Computed values

RPBE//r2SCAN+rVV10 run on Ge(100)-(2×1), with one H on each dimer atom, reaction Ge-H* + MgCp2 → Ge-C5H5* + MgH(C5H5) (ligand's swap with surface hydrogen), 1.28 nm² cell (remark: not checked against measurements) finished: adsorption energy before reaction (negative if bound) = 0.36 eV, reaction energy (from the separated reactants to the separated products) = 1.47 eV, reaction energy (from the separated reactants to the separated products, at the best site found) = 1.54 eV, reaction energy (from the separated reactants to the adsorbed products, before desorption) = 1.71 eV, desorption energy of the gaseous product = -0.25 eV
RPBE//r2SCAN+rVV10 run on H-Si(110) surface with each top Si atom singly terminated, etch step (*Si)(*SiH)2Si(OCH3) + HCl(g) → (*Si)(*SiH)SiCl(OCH3) + *SiH2 (HCl breaking the Si-Si chain bond), A_cell = 1.25 nm² (remark: not checked against measurements) finished: adsorption energy before reaction (negative if bound) = 0.12 eV, reaction energy (from the separated reactants to the product) = 1.06 eV
HSE06-D3(BJ)//r2SCAN+rVV10 run on α-cristobalite SiO2(101) surface with 4.9 single silanol groups/nm², reaction O-AlH2(NMe3)* + NH3 → O-AlH(NH2)(NMe3)* + H2 (co-reactant's ligand exchange; following O-H* + AlH3(NMe3) → O-AlH2(NMe3)* + H2; the grafted Al is bonded to one O of the surface), A_cell = 1.63 nm² (remark: not checked against measurements) finished: adsorption energy before reaction (negative if bound) = -0.61 eV, reaction energy (from the separated reactants to the separated products) = -0.85 eV, reaction energy (from the separated reactants to the adsorbed products, before desorption) = -0.94 eV, desorption energy of the gaseous product = 0.09 eV
rev-vdW-DF2//r2SCAN+rVV10 run on β-Si3N4(0001) with 6.0 NH2 and 6.0 NH per nm², reaction N-SiHCl2* + N → N-SiCl2* + NH (hydrogen abstraction by a radical; following N-H* + SiHCl3 → N-SiHCl2* + HCl; the grafted Si is bonded to one NH of the surface), 1.50 nm² cell (remark: not checked against measurements; no other adsorption site was searched) finished: adsorption energy before reaction (negative if bound) = -0.14 eV